Task: estimate the DFT (r2SCAN) result for Sc<sub>8</sub>PtGa<sub>2</sub> intermetallic [No. 12].
Answer: calculated band gap with SOC 0.00 eV

Q: What does r2SCAN+rVV10 give for calcium gold phosphide (Ca<sub>2</sub>AuP) [No. 166]?
A: The EFG tensor eigenvalue V<sub>zz</sub> for Ca is 1.95 ×10²¹ V/m², the calcium electric field gradient (EFG) asymmetry parameter is 0.00, the modulus of the calcium nuclear quadrupole coupling e²Qq/h is 1.92 MHz, the highest ν<sub>NQR</sub>(Ca) is 0.412 MHz, the EFG tensor eigenvalue V<sub>zz</sub> for P is 4.02 ×10²¹ V/m² and the phosphorus electric field gradient (EFG) asymmetry parameter is 0.00.

Q: What does DFT (r2SCAN) give for titanium gold antimonide (Ti<sub>5</sub>AuSb<sub>3</sub>) [No. 193]?
A: The worst-axis resistivity scaling figure of merit ρ<sub>0</sub> × λ is 34.5 ×10⁻¹⁶ Ω m².

Task: estimate the DFT (r2SCAN) result for Sr<sub>2</sub>Mg<sub>3</sub>Cd intermetallic [No. 166].
Answer: interband part of Im ε(ω) at a photon energy of 3 eV 5.4 and interband part of Im ε(ω) at a photon energy of 5 eV 2.4

Q: What does r2SCAN+U give for Li2ScPuO6 [R3]?
A: The average Bader volume per Li atom is 3.1 Å³, the average Bader volume per Sc atom is 8.4 Å³, the average Bader volume per Pu atom is 12.8 Å³ and the average Bader volume per O atom is 14.1 Å³.

Task: estimate the DFT (r2SCAN) result for ScZr<sub>12</sub>Al<sub>3</sub> intermetallic [No. 123].
Answer: unscreened intraband plasma energy 2.80 eV, minimum unscreened plasma energy over polarizations 2.30 eV, lowest plasmon frequency 16.06 eV, negative of the ratio of the real to the imaginary part of the permittivity at 633 nm 0.18, solar absorptance at zero transmittance 37 % and fraction of daylight transmitted by a 10-nm-thick film 21 %

Q: What does hybrid DFT (HSE06) give for LaMg2MnN4 [Pmn21]?
A: The calculated band gap is 2.06 eV.

Task: estimate the DFT (r2SCAN) result for Pd2AuSn4 [R-3m].
Answer: real part of the relative permittivity at 633 nm -4.0 and imaginary permittivity ε″ at 633 nm 23

Task: estimate the hybrid DFT (HSE06) result for AgAsCuO<sub>4</sub> [No. 82].
Answer: calculated minimum direct energy gap 2.96 eV

Q: What does DFT (r2SCAN) give for Hf3Ni4Bi4 [I-42m]?
A: The NN Hf–Ni separation is 2.59 angstrom and the NN Ni–Bi separation is 2.63 angstrom.

Q: What does r2SCAN+rVV10 give for potassium arsenide (K<sub>2</sub>As<sub>3</sub>) [No. 69]?
A: The K 3p PDOS per atom integrated over occupied states is 6.0, the occupied K 3p band center relative to the valence band maximum is -14.84 eV, the As 4s PDOS per atom integrated over occupied states is 1.7, the occupied As 4s band center relative to the valence band maximum is -10.88 eV, the As 4p PDOS per atom integrated over occupied states is 3.7 and the occupied As 4p band center relative to the valence band maximum is -2.98 eV.

Task: estimate the HSE06+SOC result for ZrAl8C7 [R-3m].
Answer: minimum electron effective mass m*<sub>e</sub>,min over all directions 0.29 m0, conduction-band effective mass along the heaviest axis 3.7 m0, electron DOS effective mass 1.3 m0, effective density of states in the conduction band at 300 K 3.9e+19 cm⁻³, effective hole mass 1.7 m0 and smallest eigenvalue of the hole effective mass tensor 1.3 m0

Task: estimate the DFT (r2SCAN) result for Hf<sub>5</sub>Ru<sub>6</sub>Sn intermetallic [No. 71].
Answer: Hf 5d PDOS per atom integrated over occupied states 2.8, occupied Hf 5d band center relative to the Fermi level -3.19 eV, Ru 4d PDOS per atom integrated over occupied states 7.4, occupied Ru 4d band center relative to the Fermi level -2.88 eV, Sn 5s PDOS per atom integrated over occupied states 1.2 and occupied Sn 5s band center relative to the Fermi level -9.00 eV

Task: estimate the r2SCAN+rVV10 shifted to the HSE06 gap result for B<sub>17</sub>H<sub>17</sub>S<sub>2</sub> [No. 2].
Answer: refractive index at 589 nm at 27° to the c axis 1.94, refractive index for 589 nm light polarised at an angle of 18° to the a-axis 1.97 and n(589 nm, E nearly ⊥ ac) 2.07

Q: What does DFT (r2SCAN) give for Pd<sub>4</sub>GaSn<sub>2</sub> intermetallic [No. 1]?
A: The Sn 5s PDOS per atom integrated over occupied states is 1.4, the occupied Sn 5s band center relative to the Fermi level is -7.86 eV, the Sn 5p PDOS per atom integrated over occupied states is 2.5 and the occupied Sn 5p band center relative to the Fermi level is -3.85 eV.

Task: estimate the DFT (r2SCAN) result for Ba<sub>3</sub>Cl<sub>2</sub>Er<sub>2</sub>O<sub>5</sub> [No. 139].
Answer: electron DOS effective mass 0.60 m0, effective density of states in the conduction band at 300 K 1.2e+19 cm⁻³, gap to the next-higher conduction band 0.36 eV, effective hole mass 1.5 m0, hole DOS mass m<sub>dh</sub> 4.3 m0 and valence-band effective DOS at 300 K 2.2e+20 cm⁻³

Task: estimate the DFT (r2SCAN) result for lithium iridium fluoride (Li<sub>3</sub>IrF<sub>7</sub>) [No. 8].
Answer: energy above the convex hull 67 meV/atom, atomisation energy per atom 4.11 eV/atom, crystallographic density D<sub>x</sub> 4.26 g cm⁻³, formation energy per atom including spin-orbit coupling -2.496 eV/atom and binding energy per atom relative to free atoms (SOC included) 4.07 eV/atom

Task: estimate the r2SCAN+rVV10 result for Rb2TiTeSe2 [Cmcm].
Answer: average Bader volume per Rb atom 29.1 Å³, average Bader volume per Ti atom 10.8 Å³, average Bader volume per Te atom 56.5 Å³ and average Bader volume per Se atom 36.3 Å³

Task: estimate the DFT (r2SCAN) result for hafnium titanium silicide (HfTiSi<sub>2</sub>) [No. 11].
Answer: volume per atom 15.9 Å³/atom

Task: estimate the DFT (r2SCAN) result for barium platinum boride (Ba<sub>2</sub>Pt<sub>5</sub>B<sub>4</sub>) [No. 12].
Answer: interband part of Im ε(ω) at a photon energy of 3 eV 12 and interband part of Im ε(ω) at a photon energy of 5 eV 6.3

Q: What does r2SCAN+rVV10 give for indium rhodium telluride (InRh<sub>4</sub>Te<sub>8</sub>) [No. 216]?
A: The unscreened intraband plasma energy is 1.49 eV, the lowest plasmon frequency is 17.49 eV, the solar absorptance at zero transmittance is 55 %, the fraction of daylight transmitted by a 10-nm-thick film is 30 % and the mean imaginary part of the interband dielectric function from 800 to 2500 nm is 18.

Task: estimate the r2SCAN+rVV10 result for C<sub>11</sub>H<sub>12</sub>N<sub>2</sub>OS [No. 2].
Answer: average C Bader charge 0.24 e, average H Bader charge 0.07 e, average O Bader charge -1.22 e, average N Bader charge -1.31 e and average S Bader charge 0.35 e

Task: estimate the DFT (r2SCAN) result for Ti<sub>2</sub>Rh<sub>3</sub>Al intermetallic [No. 164].
Answer: EFG tensor eigenvalue V<sub>zz</sub> for Al -0.29 ×10²¹ V/m², aluminum electric field gradient (EFG) asymmetry parameter 0.00, modulus of the aluminum nuclear quadrupole coupling e²Qq/h 1.01 MHz and highest ν<sub>NQR</sub>(Al) 0.304 MHz

Q: What does hybrid DFT (HSE06) give for PbAc2S4 [I-42d]?
A: The calculated minimum direct energy gap is 3.16 eV, the calculated band gap with SOC is 2.61 eV and the calculated spin-orbit-corrected direct band-gap energy is 2.77 eV.